Simulation summary

According to r2SCAN meta-GGA, Sr3Ni2Cu4P6 (Immm) has a density of 5.42 g/cm³, an energy above competing phases of 41 meV/atom, a cohesive energy of 4.08 eV/atom and a states at Fermi level of 0.37 per eV per atom.
According to r2SCAN+rVV10, KNa3Al4Si4O16 (P21) has a magnetic moment of 0.00 μB/atom.